DFT results

At the r2SCAN+rVV10 level, an NbOI2-type monolayer of NbOCl2 (at +4% biaxial strain, uniform polarization reversal at fixed lattice) (remark: not checked against measurements) shows a switching barrier of 176.40 meV per 8-atom cell. According to DFT-r2SCAN, monolayer NbOBr2 (NbOI2 type) (at -2% strain along the halogen-bridged axis with the other axis held, uniform polarization reversal at fixed lattice) (remark: not checked against measurements) has a switching barrier of 27.48 meV per 8-atom cell.